DFT results

When the ligand transfer F* + TiCl4 → Cl* + TiFCl3, which hands Cl to a top La atom (originally bonded to 9 F; already with 2 Cl in place of as many F) on LaF3(0001) (1.33 nm² cell) is calculated with HSE06-D3(BJ)//r2SCAN+rVV10 (remark: not checked against measurements), the adsorption energy before reaction (negative if bound) is -1.41 eV.
When the gas-phase dissociative electron attachment e⁻ + NbCl5(NCMe) → NbCl5⁻ + MeCN (NCMe: acetonitrile) is calculated with r2SCAN-D4//ωB97X-D3(BJ) (remark: not checked against measurements), the thermochemical threshold energy at 0 K is -2.21 eV.
We ran HSE06 on r2SCAN geometries on a Ga atom (bonded to 4 O; 2.42 Å from the defect) at interstitial H (charge +1; as a hydroxyl; nearest metals Ga at 2.4 Å, Ga at 2.4 Å, Ga at 2.8 Å, Zn at 3.0 Å and Ga at 3.1 Å) in amorphous In-Ga-Zn oxide (In:Ga:Zn = 1:4:1) (remark: such values missed their lab check; a learned potential made the glass; the sign means little, as η is near 1) and found that its quadrupole coupling C_Q of ⁷¹Ga is 17.1 MHz.
When the etch step (*N)2(*NH)SiF + HF(g) + NH3(g) → (*N)2SiF2···*NH2 + NH3(g) (HF adding across the Si-N back bond (to *NH), with NH3 as the proton's relay) on β-Si3N4(0001) with 6.0 OH and 6.0 NH per nm² (1.50 nm² cell) is calculated with r2SCAN+rVV10 (remark: not checked against measurements; the surface is metastable, as it has a lower form), the reaction energy (from the separated reactants to the separated products) is 0.19 eV, the reaction energy (from the separated reactants to the adsorbed products, before desorption) is -0.69 eV and the desorption energy of the gaseous product is 0.88 eV.
We ran ωB97X-D3(BJ) on the metathesis reaction TaH₃F₂ + BH₃ → TaH₄F + BH₂F in the gas phase and found that its Ta-H distance (new bond in the first product) is 1.76 Å, its Ta-H Mayer bond order (new bond in the first product) is 0.97, its Hirshfeld charge on the Ta in the first product is 0.68 e, its B-F distance (new bond in the second product) is 1.32 Å, its B-F Mayer bond order (new bond in the second product) is 1.21 and its Hirshfeld charge on the B in the second product is 0.26 e.
When SiMe3(NMe2) adsorbed on bare 4H-SiC(11-20) (coverage 0.93 per nm², intact) is calculated with r2SCAN+rVV10 (remark: at best metastable, as a reacted form is lower in r2SCAN+rVV10), the net Bader charge on the adsorbate is -0.04 e and the vacuum level shift on adsorption is -1.48 eV.
We ran HSE06 on Ti on Cd's site in Mg3CdTe4 in P-43m (an ordered alloy) (remark: this method missed its lab check on levels) and found that its zero phonon line (electron capture at charge +1) is 1.68 eV, its relaxation energy (electron capture at charge +1) is 0.30 eV, its mean phonon energy (electron capture at charge +1) is 25 meV, its lower bound on the Huang Rhys factor (electron capture at charge +1) is 12.0, its classical barrier to nonradiative capture (electron capture at charge +1) is 1.56 eV and its emission peak if radiative (electron capture at charge +1) is 1.38 eV.
When a free-standing 1.18 nm diameter [110] nanowire of Os2Al3 in I4/mmm (35 atoms per repeat, as Al21Os14) is calculated with r2SCAN (remark: not checked against measurements; partly reconstructed from the ideal cut; magnetic here, unlike the bulk, perhaps spuriously), the excess energy over the bulk crystal (0 K) is 0.743 eV/atom and the excess energy per nominal surface area (0 K) is 2.56 J/m².